Calculated properties

With PBEsol, we obtain for a neutral vacant Na site (9-fold site) in rhombohedral Na₄CdAs₂ (#166) (28-atom cell, from the pure elements) a formation energy of 1.65 eV.